Computed values

NiAs-type lanthanum monoiodide by LDA (VWN) → density of states within about 0.2 eV of the Fermi level 0.585 states/eV per atom, mean Fermi velocity 3.766 10⁵ m/s